Calculated properties

Ga2Al3P2Sb3 (R3m) (at 3 GPa) was studied in r²SCAN+SOC, where its calculated bandgap equals 0.6 eV.

Within OFR2, GaAlNAs (P2221) is found to have a calculated bandgap of 0.0 eV.